DFT results

- SrNb2O6 (C2/m): SOGGA (remark: doubtful) hole effective mass m<sub>h</sub>* harmonically averaged over directions 1.213 mₑ
- RbTlCuAuI<sub>4</sub> (#5): r2SCAN meta-GGA hole effective mass m<sub>h</sub>* harmonically averaged over directions 2.289 mₑ, highest zone-center phonon frequency of the computed cell 241.6 cm⁻¹
- Ag<sub>2</sub>AlBTeSe<sub>3</sub> (#1): DFT-LDA (remark: doubtful) hole effective mass m<sub>h</sub>* harmonically averaged over directions 0.272 mₑ
- lithium indium oxide (LiInO<sub>2</sub>) (#166): v2-sregTM (remark: doubtful) hole effective mass m<sub>h</sub>* harmonically averaged over directions 1.153 mₑ